| formula | symmetry | case | theory | lattice strain perpendicular to the (0001) planes [%] |
|---|---|---|---|---|
| TiFe3O6 | R3 | -1% biaxial strain in the (0001) plane | PBE | 0.960 |
| rhombohedral NiTiCl$_{6}$ | R3 | +3% isotropic strain within the (0001) plane | rev-vdW-DF2 | -1.127 |
| rhombohedral BiFeO3 | R3c | +1.5% biaxial strain in the (0001) plane | PBEsol | -1.232 |
| In4Te2SeS | P3m1 | -1% biaxial strain in the (0001) plane | PBE+D3(BJ) | 0.842 |
| rhombohedral ordered Cd$_{0.5}$Zn$_{0.5}$SnO$_{3}$ | R3 | +1% isotropic strain within the (0001) plane | PBEsol | -1.008 |
| rhombohedral PbNi$_{3}$SnS$_{2}$ | R$\bar{3}$m | +2.4% isotropic strain within the (0001) plane | PBE | -2.444 |
| alpha-quartz SiO$_{2}$ | - | +1% isotropic strain within the (0001) plane | PBE | -0.225 |
| hexagonal Ag$_{2}$O | - | +3% isotropic strain within the (0001) plane | r2SCAN | -3.732 |